Computed values

When Ba2 Cu3 Ga1 Sn4 in P4̄m2 is calculated with DFT (r2SCAN), the reflection dip wavelength λ_dip is 440 nm and the R_min at the reflectivity dip is 48 %.